First-principles data

amorphous In-Ga-Zn oxide (In:Ga:Zn = 1:4:1), H atom (no metal; nearest O at 2.22 and 2.25 Å; H at 0.771 Å) at an O vacancy holding two H (charge +1; as H2; the missing O was bonded to 3 Ga; nearest metals Ga at 1.9 Å, Ga at 2.4 Å, Ga at 2.8 Å, Ga at 3.0 Å and Ga at 3.2 Å) / LAK on r2SCAN geometries (remark: not checked against measurements; a learned potential made the glass; this form is never the stable one in HSE06) / isotropic ¹H hyperfine coupling 268 MHz / principal ¹H hyperfine value (smallest in size) 267 MHz / principal ¹H hyperfine value (middle in size) 268 MHz / principal ¹H hyperfine value (largest in size) 270 MHz
amorphous ternary oxide containing indium and zinc in a mole ratio of 1 to 2, H atom (neighbours Zn at 1.70 Å (which has 4 O), In at 1.96 Å (4 O); nearest O at 2.17 and 2.39 Å) at interstitial H (charge 0; as H on metal; nearest metals Zn at 1.7 Å, In at 2.0 Å, Zn at 2.3 Å, In at 2.8 Å and In at 2.9 Å) / HSE06 on r2SCAN geometries (remark: a learned potential made the glass; the structure isn't a minimum in HSE06; this form is never the stable one in HSE06) / isotropic ¹H hyperfine coupling 689 MHz / principal ¹H hyperfine value (smallest in size) 687 MHz / principal ¹H hyperfine value (middle in size) 688 MHz / principal ¹H hyperfine value (largest in size) 693 MHz
a-InGaZnO4 at a low density of 4.75 g/cm³, H atom (neighbours Ga at 1.59 Å (which has 3 O), Zn at 2.02 Å (4 O); nearest O at 2.46 and 2.69 Å) at an O vacancy holding one H (charge 0; as H on metal; the missing O was bonded to 2 In, 1 Ga and 1 Zn; nearest metals Zn at 2.0 Å, Ga at 2.2 Å, In at 2.6 Å, In at 2.9 Å and Ga at 3.2 Å) / r2SCAN (remark: not checked against measurements; a learned potential made the glass; this form is never the stable one in HSE06) / isotropic ¹H hyperfine coupling 10.1 MHz / principal ¹H hyperfine value (smallest in size) 9.1 MHz / principal ¹H hyperfine value (middle in size) 9.4 MHz / principal ¹H hyperfine value (largest in size) 11.8 MHz
amorphous ternary oxide containing gallium and zinc in a mole ratio of 5 to 1, H atom (neighbours Ga at 1.67 Å (which has 3 O), Ga at 1.88 Å (3 O); nearest O at 2.71 and 2.72 Å) at an O vacancy holding one H (charge 0; as H on metal; the missing O was bonded to 3 Ga; nearest metals Ga at 1.8 Å, Ga at 1.9 Å, Ga at 2.8 Å, Ga at 2.9 Å and Zn at 3.4 Å) / HSE06 on r2SCAN geometries (remark: not checked against measurements; a learned potential made the glass; the structure isn't a minimum in HSE06; this form is never the stable one in HSE06) / isotropic ¹H hyperfine coupling 79 MHz / principal ¹H hyperfine value (smallest in size) 71.0 MHz / principal ¹H hyperfine value (middle in size) 71.0 MHz / principal ¹H hyperfine value (largest in size) 95.0 MHz
amorphous ternary oxide containing indium and gallium in a mole ratio of 1 to 1, H atom (neighbours Ga at 1.64 Å (which has 4 O), In at 2.14 Å (5 O); nearest O at 2.49 and 2.56 Å) at an O vacancy holding one H (charge 0; as H on metal; the missing O was bonded to 1 In and 2 Ga; nearest metals In at 1.6 Å, Ga at 2.0 Å, Ga at 2.7 Å, Ga at 3.5 Å and In at 3.7 Å) / HSE06 on r2SCAN geometries (remark: not checked against measurements; a learned potential made the glass; this form is never the stable one in HSE06) / isotropic ¹H hyperfine coupling 12.8 MHz / principal ¹H hyperfine value (smallest in size) 10.8 MHz / principal ¹H hyperfine value (middle in size) 11.4 MHz / principal ¹H hyperfine value (largest in size) 16.3 MHz
amorphous multicomponent oxide with In, Ga and Zn cations in a mole ratio of 5:1:6, H atom (neighbours Zn at 1.68 Å (which has 4 O), Zn at 1.99 Å (4 O); nearest O at 2.35 and 2.55 Å) at interstitial H (charge 0; as H on metal; nearest metals Zn at 1.7 Å, Zn at 2.0 Å, Zn at 2.5 Å, In at 2.6 Å and Zn at 3.0 Å) / LAK on r2SCAN geometries (remark: a learned potential made the glass; the structure isn't a minimum in HSE06; this form is never the stable one in HSE06) / isotropic ¹H hyperfine coupling 599 MHz / principal ¹H hyperfine value (smallest in size) 597 MHz / principal ¹H hyperfine value (middle in size) 599 MHz / principal ¹H hyperfine value (largest in size) 600 MHz
amorphous multicomponent oxide with In, Ga and Zn cations in a mole ratio of 2:1:3, H atom (neighbours Zn at 1.61 Å (which has 3 O), Zn at 1.74 Å (4 O), Zn at 1.88 Å (4 O); nearest O at 2.17 and 2.47 Å) at interstitial H (charge 0; as H on metal; nearest metals Zn at 1.6 Å, Zn at 1.7 Å, Zn at 1.9 Å, Zn at 3.2 Å and Zn at 3.2 Å) / r2SCAN (remark: a learned potential made the glass; the structure isn't a minimum in HSE06; this form is never the stable one in HSE06) / isotropic ¹H hyperfine coupling 437 MHz / principal ¹H hyperfine value (smallest in size) 435 MHz / principal ¹H hyperfine value (middle in size) 435 MHz / principal ¹H hyperfine value (largest in size) 440 MHz
amorphous ternary oxide containing indium and gallium in a mole ratio of 1 to 5, H atom (neighbours Ga at 1.68 Å (which has 4 O), In at 2.00 Å (5 O); nearest O at 2.52 and 2.54 Å; H at 2.20 Å) at an O vacancy holding two H (charge +1; as two H on metals; the missing O was bonded to 1 In and 3 Ga; nearest metals Ga at 2.1 Å, Ga at 2.3 Å, In at 2.3 Å, Ga at 2.9 Å and In at 3.6 Å) / HSE06 on r2SCAN geometries (remark: a learned potential made the glass; the structure isn't a minimum in HSE06; this form is never the stable one in HSE06) / isotropic ¹H hyperfine coupling 68.9 MHz / principal ¹H hyperfine value (smallest in size) 63.7 MHz / principal ¹H hyperfine value (middle in size) 66.1 MHz / principal ¹H hyperfine value (largest in size) 77.0 MHz
amorphous multicomponent oxide with In, Ga and Zn cations in a mole ratio of 1:2:1, H atom (neighbours Ga at 1.57 Å (which has 4 O); nearest O at 2.29 and 2.64 Å) at an O vacancy holding one H (charge 0; as H on metal; the missing O was bonded to 1 In and 2 Ga; nearest metals In at 1.7 Å, Ga at 1.8 Å, In at 2.7 Å, Ga at 2.8 Å and Ga at 3.3 Å) / HSE06 on r2SCAN geometries (remark: not checked against measurements; a learned potential made the glass; it may ionize in a larger cell; this form is never the stable one in HSE06) / isotropic ¹H hyperfine coupling 14.7 MHz / principal ¹H hyperfine value (smallest in size) 13.6 MHz / principal ¹H hyperfine value (middle in size) 13.8 MHz / principal ¹H hyperfine value (largest in size) 16.5 MHz
amorphous multicomponent oxide with In, Ga and Zn cations in a mole ratio of 1:1:4, H atom (neighbours Zn at 1.80 Å (which has 3 O), Zn at 1.83 Å (3 O), Zn at 1.99 Å (3 O); nearest O at 2.68 and 2.71 Å; H at 2.27 Å) at an O vacancy holding two H (charge +1; as two H on metals; the missing O was bonded to 1 In and 3 Zn; nearest metals Zn at 1.8 Å, Zn at 1.9 Å, Zn at 2.1 Å, In at 2.6 Å and Ga at 3.2 Å) / LAK on r2SCAN geometries (remark: a learned potential made the glass; this form is never the stable one in HSE06) / isotropic ¹H hyperfine coupling 264 MHz / principal ¹H hyperfine value (smallest in size) 261 MHz / principal ¹H hyperfine value (middle in size) 262 MHz / principal ¹H hyperfine value (largest in size) 268 MHz
amorphous In-Ga-Zn oxide (In:Ga:Zn = 1:3:6), H atom (neighbours Zn at 1.76 Å (which has 3 O), Zn at 1.80 Å (4 O); nearest O at 2.22 and 2.30 Å) with the most spin in its sphere at interstitial H (charge 0; as H on metal; nearest metals Zn at 1.8 Å, Zn at 1.8 Å, Ga at 2.4 Å, Ga at 2.7 Å and Zn at 3.0 Å) / LAK on r2SCAN geometries (remark: a learned potential made the glass; the structure isn't a minimum in HSE06; this form is never the stable one in HSE06) / isotropic ¹H hyperfine coupling 818 MHz / principal ¹H hyperfine value (smallest in size) 817 MHz / principal ¹H hyperfine value (middle in size) 818 MHz / principal ¹H hyperfine value (largest in size) 819 MHz
amorphous ternary oxide containing gallium and zinc in a mole ratio of 1 to 1, H atom (neighbours Zn at 1.68 Å (which has 3 O), Ga at 2.08 Å (4 O); nearest O at 2.41 and 2.53 Å; H at 1.52 Å) with the most spin in its sphere at an O vacancy holding two H (charge +1; as two H on metals; the missing O was bonded to 2 Ga and 1 Zn; nearest metals Ga at 2.0 Å, Zn at 2.0 Å, Ga at 2.4 Å, Zn at 3.1 Å and Ga at 3.2 Å) / LAK on r2SCAN geometries (remark: a learned potential made the glass; the structure isn't a minimum in HSE06; this form is never the stable one in HSE06) / isotropic ¹H hyperfine coupling 608 MHz / principal ¹H hyperfine value (smallest in size) 604 MHz / principal ¹H hyperfine value (middle in size) 607 MHz / principal ¹H hyperfine value (largest in size) 612 MHz
amorphous In-Ga-Zn oxide (In:Ga:Zn = 2:1:1), H that isn't a hydroxyl's at interstitial H (charge 0; with a neutral H atom or a hole on O) / HSE06 on r2SCAN geometries (remark: a learned potential made the glass; such forms are almost never the stable ones; some sites ionize in HSE06) / isotropic ¹H hyperfine coupling (mean over 5 sites) 899 MHz / isotropic ¹H hyperfine coupling (lowest of 5 sites) 676 MHz / isotropic ¹H hyperfine coupling (highest of 5 sites) 1165 MHz / scatter (1σ) of the isotropic ¹H hyperfine coupling (over 5 sites) 176 MHz
amorphous multicomponent oxide with In, Ga and Zn cations in a mole ratio of 4:1:1, H atom (neighbours Zn at 1.99 Å (which has 4 O), In at 2.21 Å (4 O); nearest O at 2.35 and 2.38 Å) with the most spin in its sphere at interstitial H (charge 0; as H on metal; nearest metals Zn at 2.0 Å, In at 2.2 Å, Zn at 2.6 Å, In at 2.8 Å and In at 3.1 Å) / r2SCAN (remark: a learned potential made the glass; the structure isn't a minimum in HSE06; this form is never the stable one in HSE06) / isotropic ¹H hyperfine coupling 1063 MHz / principal ¹H hyperfine value (smallest in size) 1061 MHz / principal ¹H hyperfine value (middle in size) 1062 MHz / principal ¹H hyperfine value (largest in size) 1066 MHz
amorphous multicomponent oxide with In, Ga and Zn cations in a mole ratio of 2:1:2, H that isn't a hydroxyl's at interstitial H (charge 0; with a neutral H atom or a hole on O) / HSE06 on r2SCAN geometries (remark: a learned potential made the glass; such forms are almost never the stable ones; most sites ionize in HSE06) / isotropic ¹H hyperfine coupling (mean over 6 sites) 886 MHz / isotropic ¹H hyperfine coupling (lowest of 6 sites) 639 MHz / isotropic ¹H hyperfine coupling (highest of 6 sites) 1060 MHz / scatter (1σ) of the isotropic ¹H hyperfine coupling (over 6 sites) 155 MHz
amorphous ternary oxide containing gallium and zinc in a mole ratio of 2 to 1, H atom (neighbours Zn at 1.75 Å (which has 3 O), Ga at 1.88 Å (4 O); nearest O at 2.55 and 2.59 Å; H at 1.77 Å) with the most spin in its sphere at an O vacancy holding two H (charge +1; as two H on metals; the missing O was bonded to 2 Ga and 1 Zn; nearest metals Zn at 1.8 Å, Ga at 1.9 Å, Ga at 2.2 Å, Ga at 3.0 Å and Ga at 3.3 Å) / LAK on r2SCAN geometries (remark: a learned potential made the glass; the structure isn't a minimum in HSE06; this form is never the stable one in HSE06) / isotropic ¹H hyperfine coupling 687 MHz / principal ¹H hyperfine value (smallest in size) 682 MHz / principal ¹H hyperfine value (middle in size) 686 MHz / principal ¹H hyperfine value (largest in size) 693 MHz
amorphous multicomponent oxide with In, Ga and Zn cations in a mole ratio of 4:2:3, H atom (neighbours Ga at 1.59 Å (which has 3 O); nearest O at 2.50 and 2.60 Å) at an O vacancy holding one H (charge 0; as H on metal; the missing O was bonded to 1 In, 1 Ga and 2 Zn; nearest metals In at 1.7 Å, In at 2.2 Å, In at 2.3 Å, Zn at 2.9 Å and Ga at 3.4 Å) / r2SCAN (remark: not checked against measurements; a learned potential made the glass; this form is never the stable one in HSE06) / isotropic ¹H hyperfine coupling 6.9 MHz / principal ¹H hyperfine value (smallest in size) 5.7 MHz / principal ¹H hyperfine value (middle in size) 6.3 MHz / principal ¹H hyperfine value (largest in size) 8.7 MHz
a-Ga2O3, H atom (neighbours Ga at 1.53 Å (which has 3 O); nearest O at 2.71 and 2.72 Å) at an O vacancy holding one H (charge 0; as H on metal; the missing O was bonded to 3 Ga; nearest metals Ga at 1.8 Å, Ga at 2.0 Å, Ga at 2.1 Å, Ga at 3.2 Å and Ga at 3.4 Å) / r2SCAN (remark: not checked against measurements; a learned potential made the glass; this form is never the stable one in HSE06) / isotropic ¹H hyperfine coupling 70.4 MHz / principal ¹H hyperfine value (smallest in size) 64.9 MHz / principal ¹H hyperfine value (middle in size) 66.0 MHz / principal ¹H hyperfine value (largest in size) 80.2 MHz
amorphous In-Ga-Zn oxide (In:Ga:Zn = 1:1:2), H atom (neighbours Zn at 1.69 Å (which has 3 O), Zn at 1.75 Å (4 O); nearest O at 2.53 and 2.77 Å) at an O vacancy holding two H (charge +1; as two H on metals; the missing O was bonded to 1 In and 3 Zn; nearest metals Zn at 1.8 Å, Zn at 2.1 Å, In at 2.1 Å, Zn at 2.6 Å and Zn at 3.5 Å) / HSE06 on r2SCAN geometries (remark: a learned potential made the glass; this form is never the stable one in HSE06) / isotropic ¹H hyperfine coupling 456 MHz / principal ¹H hyperfine value (smallest in size) 454 MHz / principal ¹H hyperfine value (middle in size) 455 MHz / principal ¹H hyperfine value (largest in size) 459 MHz
amorphous ternary oxide containing indium and zinc in a mole ratio of 1 to 3, H atom (neighbours Zn at 1.76 Å (which has 4 O), Zn at 1.80 Å (4 O); nearest O at 2.29 and 2.41 Å) with the most spin in its sphere at interstitial H (charge 0; as H on metal; nearest metals Zn at 1.8 Å, Zn at 1.8 Å, Zn at 2.4 Å, Zn at 3.0 Å and Zn at 3.1 Å) / r2SCAN (remark: a learned potential made the glass; the structure isn't a minimum in HSE06; this form is never the stable one in HSE06) / isotropic ¹H hyperfine coupling 685 MHz / principal ¹H hyperfine value (smallest in size) 682 MHz / principal ¹H hyperfine value (middle in size) 685 MHz / principal ¹H hyperfine value (largest in size) 689 MHz
amorphous In-Zn oxide (In:Zn = 1:1), H atom (neighbours Zn at 1.82 Å (which has 4 O), Zn at 1.82 Å (4 O); nearest O at 2.35 and 2.65 Å) at interstitial H (charge 0; as H on metal; nearest metals Zn at 1.8 Å, Zn at 1.8 Å, Zn at 2.9 Å, Zn at 3.1 Å and In at 3.6 Å) / LAK on r2SCAN geometries (remark: a learned potential made the glass; this form is never the stable one in HSE06) / isotropic ¹H hyperfine coupling 708 MHz / principal ¹H hyperfine value (smallest in size) 706 MHz / principal ¹H hyperfine value (middle in size) 708 MHz / principal ¹H hyperfine value (largest in size) 709 MHz
amorphous multicomponent oxide with In, Ga and Zn cations in a mole ratio of 1:3:2, H atom (neighbours Zn at 1.66 Å (which has 3 O), Ga at 1.69 Å (3 O); nearest O at 2.58 and 2.79 Å) at an O vacancy holding one H (charge 0; as H on metal; the missing O was bonded to 2 Ga and 1 Zn; nearest metals Ga at 1.7 Å, Ga at 1.8 Å, Zn at 2.0 Å, Ga at 3.5 Å and Zn at 3.6 Å) / HSE06 on r2SCAN geometries (remark: not checked against measurements; a learned potential made the glass; this form is never the stable one in HSE06) / isotropic ¹H hyperfine coupling 190 MHz / principal ¹H hyperfine value (smallest in size) 186 MHz / principal ¹H hyperfine value (middle in size) 188 MHz / principal ¹H hyperfine value (largest in size) 195 MHz
amorphous ternary oxide containing indium and zinc in a mole ratio of 2 to 1, H atom (neighbours Zn at 1.70 Å (which has 4 O), Zn at 1.82 Å (4 O), In at 2.33 Å (4 O); nearest O at 2.59 and 2.76 Å) at an O vacancy holding one H (charge 0; as H on metal; the missing O was bonded to 2 In and 1 Zn; nearest metals In at 2.0 Å, In at 2.0 Å, Zn at 3.0 Å, Zn at 3.3 Å and In at 3.7 Å) / LAK on r2SCAN geometries (remark: not checked against measurements; a learned potential made the glass; it may ionize in a larger cell; this form is never the stable one in HSE06) / isotropic ¹H hyperfine coupling 48.4 MHz / principal ¹H hyperfine value (smallest in size) 45.6 MHz / principal ¹H hyperfine value (middle in size) 46.6 MHz / principal ¹H hyperfine value (largest in size) 53.1 MHz
amorphous ternary oxide containing indium and gallium in a mole ratio of 1 to 2, H atom (neighbours Ga at 1.61 Å (which has 4 O), In at 2.11 Å (3 O); nearest O at 2.44 and 2.56 Å) at an O vacancy holding one H (charge 0; as H on metal; the missing O was bonded to 1 In and 3 Ga; nearest metals Ga at 2.1 Å, In at 2.1 Å, Ga at 2.3 Å, Ga at 2.4 Å and Ga at 3.3 Å) / r2SCAN (remark: not checked against measurements; a learned potential made the glass; this form is never the stable one in HSE06) / isotropic ¹H hyperfine coupling 68.3 MHz / principal ¹H hyperfine value (smallest in size) 58.4 MHz / principal ¹H hyperfine value (middle in size) 58.8 MHz / principal ¹H hyperfine value (largest in size) 87.8 MHz
amorphous ternary oxide containing gallium and zinc in a mole ratio of 1 to 2, H atom (neighbours Ga at 1.65 Å (which has 3 O), Zn at 1.95 Å (3 O), Zn at 2.25 Å (3 O); nearest O at 2.75 and 2.83 Å) at an O vacancy holding one H (charge 0; as H on metal; the missing O was bonded to 1 Ga and 3 Zn; nearest metals Ga at 1.8 Å, Zn at 2.1 Å, Zn at 2.2 Å, Zn at 3.0 Å and Ga at 3.3 Å) / LAK on r2SCAN geometries (remark: not checked against measurements; a learned potential made the glass; this form is never the stable one in HSE06) / isotropic ¹H hyperfine coupling 15.7 MHz / principal ¹H hyperfine value (smallest in size) 12.6 MHz / principal ¹H hyperfine value (middle in size) 12.8 MHz / principal ¹H hyperfine value (largest in size) 21.8 MHz
amorphous Ga-Zn oxide (Ga:Zn = 1:5), H atom (neighbours Zn at 1.58 Å (which has 2 O), Ga at 1.85 Å (4 O); nearest O at 2.48 and 2.56 Å) at an O vacancy holding one H (charge 0; as H on metal; the missing O was bonded to 1 Ga and 3 Zn; nearest metals Ga at 1.7 Å, Zn at 2.1 Å, Zn at 2.1 Å, Zn at 2.5 Å and Ga at 3.2 Å) / r2SCAN (remark: not checked against measurements; a learned potential made the glass; this form is never the stable one in HSE06) / isotropic ¹H hyperfine coupling 43.7 MHz / principal ¹H hyperfine value (smallest in size) 41.4 MHz / principal ¹H hyperfine value (middle in size) 43.2 MHz / principal ¹H hyperfine value (largest in size) 46.4 MHz
amorphous multicomponent oxide with In, Ga and Zn cations in a mole ratio of 5:1:3, H atom (neighbours Zn at 1.74 Å (which has 5 O); nearest O at 2.42 and 2.48 Å) with the most spin in its sphere at interstitial H (charge 0; as H on metal; nearest metals Zn at 1.7 Å, In at 2.7 Å, In at 2.9 Å, Zn at 2.9 Å and In at 3.5 Å) / r2SCAN (remark: a learned potential made the glass; the structure isn't a minimum in HSE06; this form is never the stable one in HSE06) / isotropic ¹H hyperfine coupling 999 MHz / principal ¹H hyperfine value (smallest in size) 997 MHz / principal ¹H hyperfine value (middle in size) 999 MHz / principal ¹H hyperfine value (largest in size) 1001 MHz